DFT results

crystal & symmetry & system & functional & remark & result \\
\hline
CuNiVO4 & Cmcm & double counting: following, bands: r2scan, kelvin: 600, wavelength: 633 & r2SCAN+DMFT at 600 K with no U on the anions & - & band gap in the paramagnetic state (DMFT optics) 2.0 eV; DMFT reflectance at 633 nm 23 %; absorption coefficient at a wavelength of 633 nm from dynamical mean-field theory 0.0 per μm; threshold energy hν for an absorption coefficient of 5 per μm (insulator, DMFT) 2.2 eV; fraction of incident solar energy absorbed by the 200 nm insulating layer in DMFT 31 % \\
TaTiO$_4$ & Cmmm & double counting: following, bands: r2scan, kelvin: 600, wavelength: 5000 & r2SCAN+DMFT at 600 K with no U on the anions & - & band gap in the paramagnetic state (DMFT optics) 0.0 eV; DMFT reflectance at 5000 nm 69 %; absorption coefficient at a wavelength of 5000 nm from dynamical mean-field theory 12.5 per μm; DMFT optical conductivity integrated up to 0.5 eV, normalized to the band-structure value 90 %; DMFT solar absorptance of a flat surface 80 %; DMFT luminous transmittance of a 10 nm thick metallic film 84 % \\
OsO2 & P42/mnm & double counting: following, kelvin: 600, wavelength: 633 & r2SCAN+DMFT at 600 K with no U on the anions & - & band gap in the paramagnetic state (DMFT optics) 0.0 eV; DMFT reflectance at 633 nm 65 %; absorption coefficient at a wavelength of 633 nm from dynamical mean-field theory 47.6 per μm; DMFT optical conductivity integrated up to 0.5 eV, normalized to the band-structure value 92 %; α$_{sol}$ (flat metal surface, DMFT) 45 %; DMFT luminous transmittance of a 10 nm thick metallic film 75 % \\
In$_2$Ni$_3$SbO$_8$ & R$\bar{3}$m & double counting: following, bands: r2scan, kelvin: 600, wavelength: 5000 & r2SCAN+DMFT at 600 K with no U on the anions & - & band gap in the paramagnetic state (DMFT optics) 0.0 eV; DMFT reflectance at 5000 nm 92 %; absorption coefficient at a wavelength of 5000 nm from dynamical mean-field theory 26.3 per μm; DMFT optical conductivity integrated up to 0.5 eV, normalized to the band-structure value 71 %; DMFT solar absorptance of a flat surface 74 %; DMFT luminous transmittance of a 10 nm thick metallic film 92 % \\
CoErB$_4$ & Pbam & double counting: fixed, bands: r2scan, kelvin: 600, wavelength: 5000 & r2SCAN+DMFT at 600 K with a fixed double counting & 4f levels left out & band gap in the paramagnetic state (DMFT optics) 0.0 eV; DMFT reflectance at 5000 nm 80 %; absorption coefficient at a wavelength of 5000 nm from dynamical mean-field theory 21.0 per μm; DMFT optical conductivity integrated up to 0.5 eV, normalized to the band-structure value 93 %; DMFT solar absorptance of a flat surface 53 %; DMFT luminous transmittance of a 10 nm thick metallic film 31 % \\
Mn$_3$LiTe$_4$ & Pm$\bar{3}$m & double counting: following, bands: r2scan, kelvin: 600, wavelength: 5000 & r2SCAN+DMFT at 600 K with no U on the anions & - & band gap in the paramagnetic state (DMFT optics) 0.0 eV; DMFT reflectance at 5000 nm 77 %; absorption coefficient at a wavelength of 5000 nm from dynamical mean-field theory 18.7 per μm; DMFT optical conductivity integrated up to 0.5 eV, normalized to the band-structure value 44 %; α$_{sol}$ (flat metal surface, DMFT) 72 %; DMFT luminous transmittance of a 10 nm thick metallic film 68 % \\
Mn$_4$Li$_7$As$_6$ & Pmm2 & double counting: fixed, bands: r2scan, kelvin: 600, wavelength: 5000 & r2SCAN+DMFT at 600 K with no U on the anions and a fixed double counting & - & band gap in the paramagnetic state (DMFT optics) 0.0 eV; DMFT reflectance at 5000 nm 72 %; absorption coefficient at a wavelength of 5000 nm from dynamical mean-field theory 15.4 per μm; DMFT optical conductivity integrated up to 0.5 eV, normalized to the band-structure value 54 %; DMFT solar absorptance of a flat surface 59 %; DMFT luminous transmittance of a 10 nm thick metallic film 45 % \\
Co2AlSi2 & P-3m1 & double counting: fixed, bands: r2scan, kelvin: 600, wavelength: 5000 & r2SCAN+DMFT at 600 K with a fixed double counting & - & band gap in the paramagnetic state (DMFT optics) 0.0 eV; DMFT reflectance at 5000 nm 94 %; absorption coefficient at a wavelength of 5000 nm from dynamical mean-field theory 41.5 per μm; DMFT optical conductivity integrated up to 0.5 eV, normalized to the band-structure value 91 %; DMFT solar absorptance of a flat surface 52 %; DMFT luminous transmittance of a 10 nm thick metallic film 39 % \\
NbTiO$_4$ & I$\bar{4}$m2 & double counting: following, bands: r2scan, kelvin: 600, wavelength: 633 & r2SCAN+DMFT at 600 K with no U on the anions & - & band gap in the paramagnetic state (DMFT optics) 0.0 eV; DMFT reflectance at 633 nm 13 %; absorption coefficient at a wavelength of 633 nm from dynamical mean-field theory 9.4 per μm; DMFT optical conductivity integrated up to 0.5 eV, normalized to the band-structure value 76 %; α$_{sol}$ (flat metal surface, DMFT) 74 %; light transmittance τ$_v$ (10 nm film, DMFT) 91 % \\
Mn$_2$NiPbO$_6$ & R$\bar{3}$ & double counting: following, bands: r2scan, kelvin: 600, wavelength: 633 & r2SCAN+DMFT at 600 K with no U on the anions & - & band gap in the paramagnetic state (DMFT optics) 1.8 eV; DMFT reflectance at 633 nm 23 %; absorption coefficient at a wavelength of 633 nm from dynamical mean-field theory 3.4 per μm; threshold energy hν for an absorption coefficient of 5 per μm (insulator, DMFT) 2.0 eV; fraction of incident solar energy absorbed by the 200 nm insulating layer in DMFT 36 % \\
TiSc$_2$N$_3$ & C2/m & double counting: following, bands: r2scan, kelvin: 600, wavelength: 633 & r2SCAN+DMFT at 600 K with no U on the anions & - & band gap in the paramagnetic state (DMFT optics) 0.0 eV; light transmittance τ$_v$ (10 nm film, DMFT) 76 % \\
TaTi$_3$Mg$_4$N$_8$ & R$\bar{3}$m & double counting: following, bands: r2scan, kelvin: 600, wavelength: 5000 & r2SCAN+DMFT at 600 K with no U on the anions & - & band gap in the paramagnetic state (DMFT optics) 0.0 eV; DMFT reflectance at 5000 nm 92 %; absorption coefficient at a wavelength of 5000 nm from dynamical mean-field theory 27.5 per μm; DMFT optical conductivity integrated up to 0.5 eV, normalized to the band-structure value 96 %; DMFT solar absorptance of a flat surface 72 %; DMFT luminous transmittance of a 10 nm thick metallic film 72 % \\
RuFe$_3$B$_{16}$ & P2/m & double counting: fixed, bands: r2scan, kelvin: 600, wavelength: 5000 & r2SCAN+DMFT at 600 K with a fixed double counting & - & band gap in the paramagnetic state (DMFT optics) 0.0 eV; DMFT reflectance at 5000 nm 85 %; absorption coefficient at a wavelength of 5000 nm from dynamical mean-field theory 27.5 per μm; DMFT optical conductivity integrated up to 0.5 eV, normalized to the band-structure value 101 %; DMFT solar absorptance of a flat surface 57 %; DMFT luminous transmittance of a 10 nm thick metallic film 35 % \\
Fe$_2$Mn$_3$N$_3$ & I4/mmm & j: 1.2, double counting: fixed, bands: r2scan, kelvin: 600, wavelength: 5000 & r2SCAN+DMFT at 600 K with J = 1.2 eV, no U on the anions and a fixed double counting & - & band gap in the paramagnetic state (DMFT optics) 0.0 eV; DMFT reflectance at 5000 nm 79 %; absorption coefficient at a wavelength of 5000 nm from dynamical mean-field theory 20.9 per μm; DMFT optical conductivity integrated up to 0.5 eV, normalized to the band-structure value 48 %; α$_{sol}$ (flat metal surface, DMFT) 49 %; DMFT luminous transmittance of a 10 nm thick metallic film 36 % \\
Ti$_3$Sr$_3$O$_8$ & Cmmm & double counting: following, bands: r2scan, kelvin: 600, wavelength: 633 & r2SCAN+DMFT at 600 K with no U on the anions & - & band gap in the paramagnetic state (DMFT optics) 0.0 eV; DMFT reflectance at 633 nm 9 %; absorption coefficient at a wavelength of 633 nm from dynamical mean-field theory 4.3 per μm; DMFT optical conductivity integrated up to 0.5 eV, normalized to the band-structure value 84 %; α$_{sol}$ (flat metal surface, DMFT) 76 %; light transmittance τ$_v$ (10 nm film, DMFT) 93 % \\
Al$_3$Fe$_9$S$_{16}$ & P$\bar{4}$m2 & double counting: fixed, bands: r2scan, kelvin: 600, wavelength: 5000 & r2SCAN+DMFT at 600 K with no U on the anions and a fixed double counting & - & band gap in the paramagnetic state (DMFT optics) 0.0 eV; DMFT reflectance at 5000 nm 68 %; absorption coefficient at a wavelength of 5000 nm from dynamical mean-field theory 13.1 per μm; DMFT optical conductivity integrated up to 0.5 eV, normalized to the band-structure value 84 %; DMFT solar absorptance of a flat surface 65 %; DMFT luminous transmittance of a 10 nm thick metallic film 48 % \\
orthorhombic DyFe4Te4 & Cmmm & double counting: fixed, bands: r2scan, kelvin: 600, wavelength: 5000 & r2SCAN+DMFT at 600 K with no U on the anions and a fixed double counting & 4f levels left out & band gap in the paramagnetic state (DMFT optics) 0.0 eV; DMFT reflectance at 5000 nm 69 %; absorption coefficient at a wavelength of 5000 nm from dynamical mean-field theory 13.6 per μm; DMFT optical conductivity integrated up to 0.5 eV, normalized to the band-structure value 28 %; DMFT solar absorptance of a flat surface 62 %; DMFT luminous transmittance of a 10 nm thick metallic film 45 % \\